At the r2SCAN level, Rh2PdSn2 (P4/mbm) shows a formation energy per atom of -0.38 eV per atom. According to r2SCAN+U, Mn5V(PO4)6 (P1) has a per-atom electron population of the occupied O(2p) states of 5.0 and a centre of gravity of the occupied O 2p states with respect to the top of the valence band of -3.74 eV.